DFT results

- InGaZnO$_{4}$ (amorphous, low density, 5.53 g/cm³), O atom (bonded to 2 In and 1 Zn; 2.86 Å from the defect) at an O vacancy (charge +2; the missing O was bonded to 3 In and 1 Ga; nearest metals Ga at 2.1 Å, In at 2.4 Å, In at 2.4 Å, In at 2.6 Å and In at 3.1 Å): DFT-r2SCAN (remark: not checked against measurements; a learned potential made the glass; without the cell's charged background, about 0.2 eV higher per unit of positive charge; with the core hole its sign may differ) O 1s BE shift (initial state only) vs. mean O BE of the defect-free film 0.47 eV, initial-state O 1s core-level binding energy shift relative to the same atom in the defect-free structure 0.62 eV